Calculated properties

MACE-MPA-0 (machine-learned potential) run on NbSi₄C₅ (space group R3m) finished: incompressibility = 195 GPa
HSE06+D3(BJ) run on PbH₃BrClF (space group Pnma), at 4 gigapascals finished: volume = 15.5 Å³/atom